[optB88-vdW//rev-vdW-DF2] CH3Cl* dissociating to CH3* + Cl* on Al/Cu-terminated θ-CuAl2(101) (remark: the same calculation in rev-vdW-DF2 missed its lab check): barrier height from the adsorbed reactant to the transition state = 0.60 eV, transition-state level on the energy profile, with the gas-phase reactant as zero = 0.26 eV
[PBEsol on r2SCAN geometries] single interstitial Ir atom in a-GeO2, q = 0, ensemble mean over amorphous models, lowest-energy site in each (remark: not checked against measurements; a learned potential made the glass): dissolution energy relative to bulk Ir = 3.04 eV, solution energy relative to a free Ir atom = -5.33 eV
[LAK on r2SCAN geometries] carbon-doped InP (F-43m) with a dopant concentration of 3.1×10²⁰ atoms/cm³ (1.56% of the indium replaced), neutral dopants in periodic images, cell of undoped host at r2SCAN+rVV10, 3m, no SOC (remark: not checked against measurements; another form is close in energy, and other methods may prefer it): conduction-band velocity normalised to the undoped value, after correction for supercell folding, at the energy to which one electron per dopant would fill the band = 0.89, spectral weight of the unfolded conduction band at the level corresponding to one electron per dopant = 61 %, projection of the conduction band onto C atoms at the Fermi energy for one electron per dopant atom = 0.6 %, contribution of the replaced host atom to the conduction band before doping, at the Fermi level for one electron per dopant = 1.0 %
[r2SCAN+rVV10] clean GaAs(110) surface with an adsorbed In_6 cluster, most stable flat-lying geometry (remark: the flat form isn't level): shortest In-In internuclear distance in the cluster = 2.92 Å, nearest-neighbour distance to surface Ga = 2.72 Å, cluster charge by Bader (QTAIM) partitioning = 1.65 e, cluster net spin magnetic moment from Hirshfeld analysis = 0.0 μ_B, energy to detach the cluster from the support with its shape held frozen (positive if bound) = 7.28 eV